Calculated properties

| formula | space group | theory | heat of formation [eV per atom] |
|---|---|---|---|
| GaCdSbSe | R3m | PBEsol | -0.34 |
| Cu2CdI4 | I-42m | HSE06 | -0.61 |
| Ti$_{2}$MoHfN$_{4}$ | Pmm2 | OFR2 | -1.57 |
| VMg$_{2}$O$_{3}$ | Immm | HSE06 | -2.70 |